DFT results

formula	system	theory	remark	Fermi energy, from the orthorhombic Hf0.5Zr0.5O2 VBM, at which charge states 0 and -2 are equally stable [eV]
O vacancy with 2 La in place of Hf and Zr beside it near the interface of orthorhombic Hf0.5Zr0.5O2(100) on amorphous SiO2	0.3 Å deep in the o-phase Hf0.5Zr0.5O2, relative to interface 1	hybrid DFT (HSE06)	one site in one model; this method missed its lab check	4.84